First-principles data

crystal & case & method & remark & log10[uptake rate on Cu(100) / uptake rate on SiOCH] at 250 °C & log10[uptake rate on Cu(100) / uptake rate on SiOCH] at 350 °C \\
\hline
bare Cu(100) surface versus a methylated amorphous SiO2 surface used to model SiOCH, with 2.8 Si-CH3 and 1.4 OH per nm² & initial uptake of bis(ethylcyclopentadienyl)ruthenium with no inhibitor, 10 Pa precursor partial pressure & transition-state theory on optB88-vdW//r2SCAN+rVV10 (no better than guessing on published processes) & r2SCAN+rVV10 missed its lab check on sticking probabilities; first steps on ideal surfaces, not a film's selectivity; one patch of a glass that a learned potential made; the slab may have a lower form; this approach missed its lab check on selectivity; uptake on Cu(100) may be too high; uptake on SiOCH may be too high & 9.9 & 7.6 \\